Crystal; Symmetry; System; Functional; Remark; Result
ScNbO4; Cmmm; -1.6% uniaxial strain along [100]; SevenNet-l3i5 (machine-learned potential); -; "energy relative to the unstrained cell 3.878 meV/atom; uniaxial stress, positive in tension -6.390 GPa"
C6H8B2O4; P-1; (010) in-plane biaxial strain of +2.4%, no out-of-plane cell relaxation; rVV10; -; "energy relative to the unstrained cell 2.578 meV/atom; mean in-plane stress, positive in tension 1.779 GPa"
KLaSn2O6 (potassium lanthanum tin oxide); P4/mmm; -1.2% strain applied along the [100] axis; vdW-DF-cx; -; "energy relative to the unstrained cell 1.607 meV/atom; uniaxial stress, positive in tension -3.170 GPa"
intermetallic Ni5CuGa4; P4/mmm; biaxial ε∥ = -1.6%, (001) plane; SOGGA; doubtful; energy relative to the unstrained cell 1.353 meV/atom
intermetallic Co2IrNi3Ga2; P-4m2; biaxial ε∥ = -0.75%, (001) plane; CHGNet 0.3.0 (machine-learned potential); doubtful: it relaxed to a cell whose proportions differ from the given one's by over 8%; "energy relative to the unstrained cell 0.722 meV/atom; mean in-plane stress, positive in tension -1.482 GPa"
intermetallic TaNbPd4; Cmmm; biaxial ε∥ = +2%, (001) plane; MACE-MPA-0 (machine-learned potential); -; "energy relative to the unstrained cell 16.78 meV/atom; mean in-plane stress, positive in tension 7.857 GPa"
intermetallic MoNi7; Fm-3m; (001) in-plane biaxial strain of -4.5%, no out-of-plane cell relaxation; MACE-MPA-0 (machine-learned potential); -; "energy relative to the unstrained cell 84.09 meV/atom; mean in-plane stress, positive in tension -30.38 GPa"
In3Ga2As5; C2; +2.4% biaxial strain in the (100) plane; DFT-PBEsol; -; "energy relative to the unstrained cell 8.088 meV/atom; mean in-plane stress, positive in tension 2.149 GPa"
Co2Fe4GeSi; P-4m2; [001]–[100] shear strain: +4.5%; PET-OMat-S (machine-learned potential); -; "energy relative to the unstrained cell 9.433 meV/atom; shear stress 5.923 GPa"
gray As; R-3m; +2% uniaxial strain along [1-100]; PET-OMAD-S+D3(BJ) (machine-learned potential); doubtful: it relaxed to a cell whose proportions differ from the given one's by over 8%; "energy relative to the unstrained cell 2.436 meV/atom; uniaxial stress, positive in tension 1.980 GPa"
CsCl-type InRh; -; biaxial ε∥ = -1.5%, (001) plane; PET-OMAD-S (machine-learned potential); doubtful: a reported test of magnetic order or of stability may not show what is said of it; energy relative to the unstrained cell -1.084 meV/atom
NiAs-type ScTe; -; biaxial ε∥ = -0.5%, (10-10) plane; SevenNet-0 (machine-learned potential); -; "energy relative to the unstrained cell 0.313 meV/atom; mean in-plane stress, positive in tension -0.393 GPa"
C2N2S; Pbca; biaxial ε∥ = +3%, (100) plane; r2SCAN+D3(BJ); -; "energy relative to the unstrained cell 1.908 meV/atom; mean in-plane stress, positive in tension 0.573 GPa; hole mass (harmonic mean over directions) 5.016 m_e"
CdO (cadmium oxide); Fm-3m; +1.5% strain applied along the [001] axis; DFT-r2SCAN; -; "energy relative to the unstrained cell 1.214 meV/atom; uniaxial stress, positive in tension 2.059 GPa"
BaPbTi2O6; Amm2; +1.6% uniaxial strain along [010]; PET-OMAD-S (machine-learned potential); -; "energy relative to the unstrained cell 1.930 meV/atom; uniaxial stress, positive in tension 2.989 GPa"
intermetallic Ni2AgCu5; Pmm2; -2% strain applied along the [100] axis; PET-OMat-S (machine-learned potential); -; "energy relative to the unstrained cell 1.947 meV/atom; uniaxial stress, positive in tension -2.658 GPa"
intermetallic ZrFeCo4; F-43m; biaxial ε∥ = -1.2%, (001) plane; EAM (force field); -; "energy relative to the unstrained cell 2.705 meV/atom; mean in-plane stress, positive in tension -2.926 GPa"
NaLaTi2O6 (sodium lanthanum titanium oxide); P4/mmm; biaxial ε∥ = +2%, (100) plane; DFT-r2SCAN; -; "energy relative to the unstrained cell 10.65 meV/atom; mean in-plane stress, positive in tension 7.294 GPa"
Pb2SnS3 (lead tin sulfide); Amm2; -0.5% strain applied along the [001] axis; r2SCAN+rVV10; -; "energy relative to the unstrained cell 0.134 meV/atom; uniaxial stress, positive in tension -0.281 GPa"
ScZrTaO6 (scandium zirconium tantalum oxide); P42nm; [001]–[110] shear strain: +0.75%; MACE-MPA-0 (machine-learned potential); -; "energy relative to the unstrained cell 0.190 meV/atom; shear stress 0.647 GPa"
BrCa2H3; P-3m1; uniaxially strained by +1.6% along [0001], zero transverse strain; DFT-r2SCAN; -; "energy relative to the unstrained cell 0.884 meV/atom; uniaxial stress, positive in tension 1.377 GPa"
AlLaO6ScY; R3; uniaxially strained by -1.5% along [11-20], zero transverse strain; DFT-PBEsol; -; "energy relative to the unstrained cell 2.817 meV/atom; uniaxial stress, positive in tension -4.556 GPa"
theta-Al2Cu; -; biaxial ε∥ = -1.2%, (100) plane; EAM (force field); -; "energy relative to the unstrained cell 3.223 meV/atom; mean in-plane stress, positive in tension -2.920 GPa"
intermetallic Mo2CoPtAl8; R3; biaxial ε∥ = -3%, (10-10) plane; DFT-r2SCAN; doubtful; energy relative to the unstrained cell 25.94 meV/atom
Zn7Cu; Fmmm; -3% biaxial strain in the (010) plane; DFT-HSE06; doubtful; energy relative to the unstrained cell 9.029 meV/atom
GaAl4As4Sb; Imm2; +1.5% biaxial strain in the (001) plane; GFN1-xTB (tight binding); -; "energy relative to the unstrained cell 2.123 meV/atom; mean in-plane stress, positive in tension 0.955 GPa"
Hg4Mg2SSe5; P3m1; biaxial ε∥ = -1%, (0001) plane; DFT-r2SCAN; -; "energy relative to the unstrained cell 1.500 meV/atom; mean in-plane stress, positive in tension -0.837 GPa"
Ga3In3PSb5; Pmm2; biaxial ε∥ = -1.2%, (001) plane; DFT-PBEsol; doubtful; energy relative to the unstrained cell 3.081 meV/atom
Cd2S2TeZn; P3m1; +0.75% strain applied along the [1-100] axis; Stillinger-Weber (force field); -; "energy relative to the unstrained cell 0.405 meV/atom; uniaxial stress, positive in tension 0.665 GPa"
Bi2CsNaO12Ti4; Amm2; (001) in-plane biaxial strain of -1.5%, no out-of-plane cell relaxation; DFT-PBEsol; -; "energy relative to the unstrained cell 5.082 meV/atom; mean in-plane stress, positive in tension -3.675 GPa"
La2Pt4InSi3 (lanthanum platinum indium silicide); P-4m2; biaxial ε∥ = -1%, (001) plane; DFT-r2SCAN; -; "energy relative to the unstrained cell 1.915 meV/atom; mean in-plane stress, positive in tension -1.616 GPa"
HfS3Se3Zr2; R3; uniaxially strained by -1.5% along [11-20], zero transverse strain; PET-MAD-S 1.6+D3(BJ) (machine-learned potential); -; "energy relative to the unstrained cell 2.127 meV/atom; uniaxial stress, positive in tension -1.955 GPa"